Computed values

Task: estimate the GGA-PBEsol result for Ni3Sb [Pmmn].
Answer: ω_log 16.8 meV and twice the first moment of the Eliashberg function α²F(ω) 74 meV²